Computed values

* amorphous HfO2 on amorphous InGaZn4O7, Zn atom (bonded to 4 O at 1.94 to 2.19 Å; 2.5 Å from the defect's centre; 1.1 Å into the amorphous InGaZn4O7 from the interface) at an O vacancy with added H (charge +3; 1.0 Å into the amorphous HfO2 from the interface) in a stack: DFT-HSE06 (remark: one small model of the interface; includes a wider rearrangement of the stack; atoms move off their sites; the passivant doesn't stay bonded at the defect) zinc partial atomic charge (IAO scheme, ground state) 1.49 e
* a-Al$_{2}$O$_{3}$/a-InGaZnO$_{4}$ stack, Zn atom (bonded to 3 O at 1.90 to 1.92 Å; 2.7 Å from the defect's centre; 1.7 Å into the amorphous InGaZnO4 from the interface) at an O vacancy with added S (charge +6; 2.3 Å into the amorphous InGaZnO4 from the interface) in a stack: DFT-HSE06 (remark: one small model of the interface; includes a wider rearrangement of the stack; an unsure alignment; atoms move off their sites; the passivant doesn't stay bonded at the defect) zinc partial atomic charge (IAO scheme, ground state) 1.51 e